YOI (yttrium oxyiodide) (space group P4/nmm) by HSE06 → calculated minimum direct band gap 4.578 eV
GaRhLi<sub>2</sub> (space group F-43m) by r²SCAN → density of electronic states g(E) within roughly 0.2 eV on either side of the Fermi level 0.314 states/eV per atom, average Fermi velocity 8.204 10⁵ m/s
BPO<sub>4</sub> (boron phosphate) (space group P2<sub>1</sub>), at 15 GPa by r2SCAN+D3(BJ) → calculated minimum direct band gap 8.109 eV
ordered Ge<sub>0.9</sub>Si<sub>0.1</sub> (space group Imm2) by HSE06 → calculated energy band gap 0.89 eV